Calculated properties

reaction AlH(Me-amd)* → Al(Me-amd)* + H* on Al/Cu-terminated η2-CuAl(001) (axes b < c < a), Me-amd: N,N'-dimethylacetamidinate; rev-vdW-DF2 (remark: the barrier may be too low, as DFT didn't follow the whole path); TS Al···H distance (bond cleavage): 2.79 angstrom; magnitude of the TS imaginary frequency with the slab atoms held fixed: 363 cm^-1; Bader charge on the adsorbate in the transition state (net): -0.38 e; ZPE correction to E_a,fwd: -0.06 eV